{"formula": "adsorbate-free Ru(0001)", "case": "surface Ru atom (bonded to H and 9 Ru, and to Si of the adsorbate; 0.1 Å above the adsorbate-free surface's top heavy atom; one of 3 alike) beside reacted SiH3Cl (split into ClSi (on Ru) and 3 × H (on Ru)), surface coverage 0.99 nm⁻²", "xc": "r2SCAN on r2SCAN+rVV10 geometries", "remark": "other products may be lower", "atoms-in-molecules (AIM) charge on Ru in the ground state [e]": -0.18, "Bader atomic charge q(Ru) in the core-hole final state, hole charge counted [e]": -0.46, "CLS_max − CLS_min for Ru 3d5/2 over like atoms (initial state) [eV]": 0.06}